At the r2SCAN+rVV10 on r2SCAN geometries level, Mo interstitial in a-SiBCN with 8% H (q = +2 e, Fermi level in mid-gap, arithmetic mean over the global-minimum sites of the cells) (remark: not checked against measurements; the glass is a bond-switching model; charge or spin leaves the guest in some cells; the guest binds to a flaw of the glass in some cells; the glass settled further in some cells) shows a formation energy with μ_Mo = E(bulk Mo) of 2.13 eV and a solution energy (atomic Mo reference) of -3.86 eV.